## face-centered cubic Ni
GGA-PBE results
density of states within about 0.4 eV of the Fermi level: 1.484 states/eV per atom
spin polarisation near the Fermi level: -69.13 %
largest spin moment on one atom: 0.634 μB
expt.: ordered moment = 0.6 μB (fcc, for Ni, 0 K, neutron diffraction)

## AlCo₂ in P-3m1, neutral vacancy on the aluminum sublattice, 36-atom simulation cell
DFT-LDA results
density of states within about 0.4 eV of the Fermi level: 1.149 states/eV per atom
spin polarisation near the Fermi level: -52.19 %
net spin moment of the cell: 21.2 μB
largest spin moment on one atom: 1.594 μB

## Al₁₁NiTi₄ in P4mm, silicon dopant on an aluminum site (site 3 of 7), with 4.55% silicon
GGA-PBE results
density of states within about 0.4 eV of the Fermi level: 0.513 states/eV per atom
spin polarisation near the Fermi level: -0.81 %
net spin moment of the cell: 0.351 μB
largest spin moment on one atom: 0.069 μB

## Co₃Ni₂Si₁₀ in P-1, copper dopant on a nickel site, 1 out of 4
GGA-PBE results
density of states within about 0.4 eV of the Fermi level: 0.208 states/eV per atom

## Cd₂MgPr in Fm-3m
GGA-PBEsol results
density of states within about 0.4 eV of the Fermi level: 2.360 states/eV per atom
spin polarisation near the Fermi level: 81.40 %
largest spin moment on one atom: 2.184 μB

## Nb₅Si₃ in P6₃/mcm
vdW-DF2 results
density of states within about 0.4 eV of the Fermi level: 0.714 states/eV per atom

## NiPdPt₆Si₈ in Cm
r2SCAN+rVV10 results
density of states within about 0.4 eV of the Fermi level: 0.236 states/eV per atom

## CoGa₅Y in P4/mmm, neutral cobalt self-interstitial, 28-atom simulation cell
r²SCAN results
density of states within about 0.4 eV of the Fermi level: 0.346 states/eV per atom
spin polarisation near the Fermi level: -5.57 %